Simulation summary

Ca$_5$Mg$_{12}$Al$_{12}$ [I-43m]
functional: r2SCAN, from the optical spectrum
plasma energy of the free electrons: 3.27 eV